{"compound": "ZnSc2O", "space_group": "R3m, rhombohedral", "method": "MACE-MPA-0 (machine-learned potential)", "E_f [eV atom⁻¹]": -1.62}
{"compound": "In2GaAl2N5", "space_group": "I-4m2, tetragonal", "method": "r²SCAN", "lowest Γ-point phonon frequency excluding acoustic modes (imaginary reported as negative) [1/cm]": 91.37, "one-third of the trace of the high-frequency dielectric tensor": 5.777, "orientationally averaged refractive index in the long-wavelength limit": 2.404}
{"compound": "ordered PtS0.75Se1.25", "space_group": "P3m1, trigonal", "system": "+1% (0001) biaxial strain", "method": "r2SCAN+D3(BJ)", "calculated band-gap energy [eV]": 0.00}
{"compound": "BaMnWO6", "space_group": "P312", "system": "+2% uniaxial strain along [11-20]", "method": "CHGNet 0.3.0 (machine-learned potential)", "volume per atom [Å³ per atom]": 15.2}
{"compound": "TaFeCoSi", "space_group": "F-43m, cubic", "method": "PET-OMat-S (machine-learned potential)", "bulk modulus B [GPa]": 226}
{"compound": "ordered In0.5Ga0.5Te", "space_group": "I4/mcm, tetragonal", "system": "uniaxially strained by -1.5% along [100]", "method": "BEEF-vdW", "remark": "doubtful: so small a gap may close between the k-points", "calculated band-gap energy [eV]": 0.09}
{"compound": "AlNbO4", "space_group": "Cmmm, orthorhombic", "system": "uniaxially strained by +3% along [100]", "method": "GGA-PBEsol", "volume per atom [Å³ per atom]": 10.6}
{"compound": "CdZn4S3Te2", "space_group": "Imm2", "method": "r²SCAN", "lowest Γ-point phonon frequency excluding acoustic modes (imaginary reported as negative) [1/cm]": 37.00}
{"compound": "Ag2HgGeSe3Te", "space_group": "Cm", "system": "at 4 GPa", "method": "HSE", "volume per atom [Å³ per atom]": 25.7}
{"compound": "monoclinic Ga2S3", "space_group": "Cc, monoclinic", "method": "r²SCAN", "remark": "doubtful: two programs disagree under PBEsol", "calculated band-gap energy [eV]": 2.33, "measured": "band gap 2.8 eV"}
{"compound": "CuMn2InTe4", "space_group": "I-42m, tetragonal", "method": "GGA-PBEsol", "bulk modulus B [GPa]": 46}
{"compound": "Ti3InZn2", "space_group": "P4/mmm", "method": "HSE", "electronic density of states near the Fermi level (within about 0.2 eV) [states/eV per atom]": 0.755}